First-principles data

When tin-site indium (site 2 of 2) in Hf3S5Se5Sn2 [P3m1, no. 156] (1/6 substitution) is calculated with PBEsol (remark: doubtful: the moment doesn't fit the electron count, so bands are partly filled on this k-mesh), the M_tot per cell is 0.702 μB and the largest local spin magnetic moment μ_spin is 0.189 μB.
When Ta substituting for W (site 1 of 2) in Ca3WO6 [R-3] (1 in 4) is calculated with r²SCAN+D3(BJ), the M_tot per cell is 0.998 μB and the largest local spin magnetic moment μ_spin is 0.104 μB.
When Cr3Cu2SbSe8 [R-3m, no. 166] is calculated with PBEsol, the cell parameter a is 7.275 Å and the lattice constant c is 18.56 Å.
When silicon-site vanadium in 3C-CSi (6.25% V doping) is calculated with PBEsol (remark: doubtful: the moment doesn't fit the electron count, so bands are partly filled on this k-mesh), the M_tot per cell is 0.781 μB and the largest local spin magnetic moment μ_spin is 0.582 μB.